Simulation summary

the reaction HCN* → CN* + H* on Pt(111) / RPBE//rev-vdW-DF2 / reaction barrier measured from the adsorbed reactant 1.09 eV / transition-state level on the energy profile, with the gas-phase reactant as zero 0.62 eV